First-principles data

formula  symmetry  functional  formation energy [eV per atom]
Sc<sub>3</sub>LuN  Pm-3m, No. 221  PBE  -0.56
Ge<sub>3</sub>P<sub>4</sub>  P6<sub>3</sub>/m, No. 176  PBEsol  0.24